amorphous HfO2 film surface with an areal OH density of 6.7/nm², reaction O-[C4H12NSi]* + HfCp(OMe)3 → O-Hf(C5H5)(OMe)2* + [C4H12NSi]OMe (HfCp(OMe)3 = (cyclopentadienyl)trimethoxohafnium) at a full inhibitor layer of bis(dimethylamino)dimethylsilane (bound by SiMe2(NMe2)2 + H* → SiC4H12N* + C2H7N; 1.7 per nm²), 10 Pa gas pressure, 1.19 nm² cell; transition-state theory on ωB97M-V//r²SCAN+rVV10 (remark: not checked against measurements; a higher saddle may lie on the way; no saddle was found; one patch of a glass that a learned potential made; the products lie above the transition state; with estimated vibrations); log10 of the fraction of impinging molecules that react at 250 °C -8.3